First-principles data

r2SCAN on r2SCAN+rVV10 geometries gives a surface Mo atom (bonded to 10 Mo, and to Cl and Al of the adsorbate; 0.1 Å above the adsorbate-free surface's top heavy atom) beside reacted AlMe2Cl (split into C2H6Al (on Mo) and Cl (on Mo)) on bare Mo(110) (coverage 0.89 per nm²) (remark: other products may be lower) a Bader charge of Mo (ground state) of 0.10 e and a Bader charge of Mo (with the core hole, counting its charge) of -0.37 e.